## amorphous InGaZnO<sub>4</sub> with 6.9 OH groups/nm², Xe atom (in a molecule with no bond to the surface; bonded to 2 F) of intact adsorbed XeF2, coverage = 0.86/nm2
r2SCAN+rVV10 results
remark: one small patch, and a learned potential made the glass; the surface is metastable, as it has a lower form; at best metastable, as a reacted form is lower
smallest bond length d(Xe–F): 2.00 Å
longest Xe-F bond distance: 2.03 Å
height relative to the topmost heavy atom of the surface before adsorption: 0.7 Å